Calculated properties

## the reaction Ni(CH2CHCH2)(Cp)* → Ni(CH2CCH2)(Cp)* + H* on Ni-terminated δ-Ni2Si(100) (axes b < a < c) precovered with 1.9 CH2CHCH2 per nm², 1.05 nm² cell
r²SCAN+rVV10//rev-vdW-DF2 results
remark: the same calculation in rev-vdW-DF2 missed its lab check on clean surfaces' barriers; the layer rearranges into a higher form than its reference, and a lower one may exist; close to its periodic image, so may depend on the cell's size; DFT didn't follow the whole path
transition-state energy referenced to the vapour-phase reactant: -1.07 eV

## clean silver (111) surface, ordered monolayer of the thiol C11H22S (R-SH → RS* + ½ H2, R = undec-10-enyl), grafting density 5.56 molecules/nm², 2 per simulation cell
rev-vdW-DF2 results
remark: this kind of calculation missed its lab check; without the metal adatoms that real thiolates bind
molecular layer thickness, taken as the vertical distance from the uncoated surface's top atom to the layer's top atom, H not counted: 14.9 Å

## the gas-phase ion-pair formation e⁻ + TeCl(NHtBu) → TeCl⁻ + NHtBu⁺ (rearranged) + e⁻
CCSD(T)//ωB97X-D3(BJ) results
remark: not checked against measurements
0 K thermochemical threshold energy: 5.00 eV

## O vacancy near the interface of amorphous HfO2 on monolayer MoS2, a-HfO2 side, 2.2 Å from interface 2, site with 3 Hf nearest neighbors
HSE06+D3(BJ) results
remark: one site in one model
spin-only total magnetic moment of the supercell, charge state +2: 0.00 Bohr magnetons
shortest Hf···Hf separation across the vacancy, charge state +2: 3.33 Å

## O_i in a-In-Ga-Zn-O (In:Ga:Zn = 2:1:3), at a site where it rests at charge 0 as a peroxide ion, with O bonded to Ga at 1.91 Å, In at 2.38 Å, and O bonded to Zn at 2.01 Å, Zn at 2.02 Å, Zn at 2.15 Å
HISS results
remark: a learned potential made the glass; not checked against measurements, and a related check on crystals missed; a single hole may be bound too weakly; one site in one model; includes a lasting rearrangement of the glass
double acceptor level (-/2-) above Ev: 0.83 eV

## B substituting for Si at the coincidence interface of B20 CoSi(001) with N-terminated TiN(111), one solute atom per 1.15 nm², matched at 6:15 surface cells, rotated by 0°, TiN strained by 1.5% and -2.4%
DFT-PBEsol results
remark: not checked against measurements; an idealized interface, with no sites tried inside the TiN; the interface was relaxed in a higher electronic state; the solute relaxes over 1 Å off that site
minimum segregation energy over all sites, relative to a substitutional site in bulk CoSi (negative if bound): -0.58 eV

## hydroxylated (001) surface of monoclinic HfO2 with 7.6 bridging OH groups per nm², surface O atom (bonded to 2 Hf, and to Hf of the adsorbate; 0.1 Å below the adsorbate-free surface's top heavy atom; one of 2 alike) beside the adsorbed product of the step O-H* + O-Hf(C5H5)(NMe2)2* → (O)2Hf(C5H5)(NMe2)* + HNMe2 (earlier: HfCp(NMe2)3 binds at O-H and loses NMe2 as HNMe2), surface concentration Γ = 0.95 nm⁻²
r²SCAN on r²SCAN+rVV10 geometries results
remark: the product may have lower forms
ground-state Bader charge of O: -1.27 e
Bader charge on core-ionised O, counting the hole's positive charge: -0.78 e
difference between the highest and lowest initial-state O 1s shifts of like atoms: 0.13 eV

## clean aluminum (111) surface, ordered monolayer of the phosphonic acid C12H27O3P (R-PO(OH)2 → RPO3* + H2, R = dodecyl), grafting density 3.63 molecules/nm², 1 per simulation cell
rev-vdW-DF2 results
remark: this kind of calculation missed its lab check; such tilts were far too large
tail-group tilt (from surface normal): 49 deg